{"formula": "(100) germanium with a 2×1 dimer reconstruction and every dimer atom singly H-terminated", "case": "etch step (*Ge)2GeH2 + H(g) → (*Ge)GeH3 + *Ge• (H• breaking the Ge-Ge back bond; once the site has reacted with 1 H2), 1.28 nm² cell", "xc": "r²SCAN+rVV10", "vibrational zero-point correction to the product energy with respect to the infinitely separated reactants [eV]": 0.19}